{"compound": "Mn4HgO5", "space_group": "I4/m", "system": "spins ferromagnetic", "method": "PBEsol", "volume per atom [Å^3/atom]": 12}
{"compound": "rhombohedral As2S2Se", "space_group": "#166", "system": "lattice fixed to that of Sc2S2Se", "method": "r2SCAN+D3(BJ)", "effective mass of electrons [m_0]": 0.18}
{"compound": "C11b Cr2Al", "space_group": "#139", "method": "HSEsol", "volume per atom [Å^3/atom]": 12}
{"compound": "orthorhombic ordered EuMg0.5Zn0.5Al3", "space_group": "#21", "system": "+1.5% (100) biaxial strain", "method": "HISS", "calculated band gap Eg [eV]": 0.0}
{"compound": "Mg3VRh4", "space_group": "R-3m", "method": "PBEsol", "formation energy from the elements [eV per atom]": -0.5}
{"compound": "tetragonal Zr2MoAu", "space_group": "#123", "method": "r²SCAN", "θD from elastic constants [K]": 249.9}
{"compound": "monoclinic KScSiSe2S2", "space_group": "#4", "system": "lattice fixed to that of KYSiSe2S2", "method": "PBEsol", "calculated smallest direct gap [eV]": 1.832}
{"compound": "tetragonal Ba3ZnAs2O", "space_group": "#123", "system": "pressure: 0.5 GPa", "method": "GLLB-SC", "calculated band gap Eg [eV]": 1.6}